According to r2SCAN+rVV10, a substrate-free ZrO₂ film with a thickness of 6 cation layers, cut parallel to the (001) plane of the polar Pca21 crystal (polar axis c, with 2 × (F⁻ added on the positive face and O replaced by F on the negative face) per 27 Å² cell, faces named by its polarization as cut) (remark: not checked against measurements; the film left that phase as it relaxed, and what it became depends on the search) has a mean bond length of fluorine with 2 cation neighbours on the positively polarised face of 2.15 Å, an average q_Bader of F bound to 2 cations (P+ face) of -0.76 e, a mean bond length of oxygen with 2 cation neighbours on the positively polarised face of 1.97 Å, an average q_Bader of O bound to 2 cations (P+ face) of -1.23 e, a mean bond length of oxygen with 3 cation neighbours on the positively polarised face of 2.11 Å and an average q_Bader of O bound to 3 cations (P+ face) of -1.31 e.
At the r2SCAN+rVV10 level, a vacuum-separated HfO₂ (001) slab containing 6 cation layers and constructed from the monoclinic structure (space group P21/c) (with 1 × (O replaced by 2 F) on each face per 26 Å² cell) (remark: not checked against measurements) shows an average bond length d_avg of surface F coordinated to 2 metal atoms of 2.13 Å, a mean Bader charge of 2-coordinate fluorine at the surface of -0.75 e, an average bond length d_avg of surface O coordinated to 2 metal atoms of 1.96 Å, a mean Bader charge of 2-coordinate oxygen at the surface of -1.23 e, an average bond length d_avg of surface O coordinated to 3 metal atoms of 2.08 Å and a mean Bader charge of 3-coordinate oxygen at the surface of -1.30 e.
According to r2SCAN+rVV10, a substrate-free Hf₀.₅Zr₀.₅O₂ film with a thickness of 5 cation layers, cut parallel to the (111) plane of the polar Pca21 crystal (polar axis c, Hf and Zr in alternate planes, with 2 × (O replaced by 2 F) on each face per 45 Å² cell) (remark: not checked against measurements) has a mean bond length of fluorine with 2 cation neighbours on the positively polarised face of 2.22 Å, an average q_Bader of F bound to 2 cations (P+ face) of -0.77 e, a mean bond length of fluorine with 3 cation neighbours on the positively polarised face of 2.34 Å, an average q_Bader of F bound to 3 cations (P+ face) of -0.79 e, a mean bond length of oxygen with 3 cation neighbours on the positively polarised face of 2.12 Å and an average q_Bader of O bound to 3 cations (P+ face) of -1.30 e.